First-principles data

Q: What does DFT (PBEsol) give for BaSn2 (#164)?
A: The lowest optical phonon frequency at Γ (imaginary shown as negative) is 90.71 cm^-1.

Task: estimate the r2SCAN meta-GGA result for HfN2OTi (#107) (ε_biax = +1.6% in the (110) plane).
Answer: lowest optical phonon frequency at Γ (imaginary shown as negative) 170.2 cm^-1, orientationally averaged electronic relative permittivity ε_r,∞ 6.305 and n_avg (long-wavelength limit, mean over directions) 2.511

Q: What does SOGGA give for In4NSbPAs (Cm) (+1.5% uniaxial strain along [010])?
A: The lowest optical phonon frequency at Γ (imaginary shown as negative) is 34.58 cm^-1.

Task: estimate the r2SCAN meta-GGA result for CdHgSeTe (#160) (+3% equibiaxial strain in (0001), other strain components zero).
Answer: lowest optical phonon frequency at Γ (imaginary shown as negative) 20.22 cm^-1

Task: estimate the r2SCAN meta-GGA result for B11 AuTi.
Answer: lowest optical phonon frequency at Γ (imaginary shown as negative) 100.3 cm^-1

Q: What does MACE-MPA-0 (machine-learned potential) give for Ag6O6Te (#148)?
A: The lowest optical phonon frequency at Γ (imaginary shown as negative) is 37.60 cm^-1.

Task: estimate the DFT (PBEsol) result for BaZnOPo (P63mc).
Answer: lowest optical phonon frequency at Γ (imaginary shown as negative) 31.95 cm^-1

Q: What does r2SCAN meta-GGA give for V4PdZn (P4/mmm)?
A: The lowest optical phonon frequency at Γ (imaginary shown as negative) is 65.16 cm^-1.